Computed values

According to BEEF-vdW, on RPBE's structures, the (0001) surface of rhombohedral ScRh4In4 (space group R-3m, rhombohedral) has an E_ads(H) from BEEF-vdW of -0.08 eV, a CH3 adsorption energy (BEEF-vdW) of 0.80 eV and a BEEF-vdW adsorption energy difference E_ads(H) − E_ads(CH3) of -0.88 eV.